trigonal Cu2ZnSiO4 (P-3m1, No. 164) was studied in DFT-PBEsol, where its D(E) averaged from about 0.2 eV below to about 0.2 eV above EF equals 0.354 states/eV per atom. trigonal LaYAl2O6 (P-3m1, No. 164) was studied in MACE-MPA-0 (machine-learned potential), where its elastic stiffness coefficient c44 equals 114.7 GPa and its Voigt-Reuss-Hill Poisson ratio ν_VRH equals 0.389. Within PBE0@PBE, tetragonal ordered Ge0.5Si0.5O2 (I-4, No. 82) ((110) biaxial strain, ε∥ = +2.4%, ε⊥ = 0) is found to have a calculated min. direct gap of 7.448 eV. Within PBE0@PBE, Al2GaP2As (P3m1) (+3% biaxial strain in the (10-10) plane) is found to have a calculated band gap of 2.3 eV. Within DFT-PBEsol, orthorhombic TiSO5 (Pnma, No. 62) (uniaxially strained by +1% along [010]) is found to have an energy relative to the unstrained structure of 0.405 meV atom⁻¹ and an axial stress under uniaxial loading (tensile positive) of 1.242 GPa. orthorhombic Ni2InBi (Pmn21, No. 31) (uniaxially strained by +3.6% along [010]) was studied in DFT-PBE, where its D(E) averaged from about 0.2 eV below to about 0.2 eV above EF equals 0.610 states/eV per atom, its energy relative to the unstrained structure equals 2.926 meV atom⁻¹ and its axial stress under uniaxial loading (tensile positive) equals 1.419 GPa. Within PW91, ThCr2Si2-type BaRh2As2 (I4/mmm) (+2% uniaxial strain along [100]) is found to have a D(E) averaged from about 0.2 eV below to about 0.2 eV above EF of 0.811 states/eV per atom, an energy relative to the unstrained structure of 2.824 meV atom⁻¹ and an axial stress under uniaxial loading (tensile positive) of 1.837 GPa. Within DFT-PBE, monoclinic Mo3NbO8 (P2/m, No. 10) is found to have an enthalpy of formation of -1.9 eV atom⁻¹. Within GFN1-xTB (tight binding), trigonal InGaAlP3 (P3m1, No. 156) ([0001]–[11-20] shear strain: +4.5%) is found to have an energy relative to the unstrained structure of 4.188 meV atom⁻¹ and a stress in shear of 1.291 GPa. Within DFT (LDA), a two-dimensional (2D) nanosheet of Sb2SeTe2 (+3% uniaxial strain along the shortest lattice vector, other dimensions fixed) is found to have a calculated min. direct gap of 0.796 eV. Within DFT-PBEsol, a two-dimensional (2D) nanosheet of MoReS3Se is found to have a D(E) averaged from about 0.2 eV below to about 0.2 eV above EF of 0.552 states/eV per atom. HfSiO4 (F-43m) was studied in PBE0, where its calculated min. direct gap equals 7.103 eV. Sr2ZrSnO6 (P4mm) was studied in HSE06@PBE, where its calculated band gap equals 4.4 eV. orthorhombic TaW3S8 (Pmm2, No. 25) (under 8 GPa pressure) was studied in r2SCAN+D3(BJ), where its volume equals 16 Å^3/atom. Within DFT-PBEsol, cubic lead telluride (Fm-3m, No. 225) is found to have a calculated min. direct gap of 0.649 eV. Measurements on PbTe (Fm-3m) find a smallest direct gap of 0.32 eV (rocksalt, 300 K). trigonal MgCd4ZnS6 (P3m1, No. 156) was studied in PET-MAD-S 1.6 (machine-learned potential), where its bulk modulus B equals 61 GPa.